formula & symmetry & system & method & remark & result \\
\hline
Cs4TlBr5 & I4, #79 & -0.5% (001) biaxial strain & MACE-MPA-0 (machine-learned potential) & - & volume per atom 47.5 Å³ per atom \\
CaTe & P6_3/mmc, #194 & P = 1.5 GPa & PBEsol & without LO-TO splitting & highest optical phonon frequency at Γ 260 cm-1 \\
Ag2Ga2GeO6 & C2/m, #12 & P = 9 GPa & HSE06 & without LO-TO splitting & highest optical phonon frequency at Γ 681 cm-1 \\
YPd2Ge2 & I4/mmm & +0.5% uniaxial strain along [100] & PET-OMat-S (machine-learned potential) & without LO-TO splitting & highest optical phonon frequency at Γ 255 cm-1 \\
Sr2RuRhFe2Si4 & C222, #21 & - & PBEsol & - & lowest zone-center optical phonon frequency (negative if imaginary) 121.5 cm-1 \\
Ti2SiGe & Cmmm & - & rSCAN & - & volume per atom 15.2 Å³ per atom \\
HfPdAuIn & Imm2, #44 & - & PBEsol & - & volume per atom 17.9 Å³ per atom \\
Sc3SbBi2 & P-3m1 & - & r²SCAN+SOC & - & ΔE_f -0.94 eV per atom \\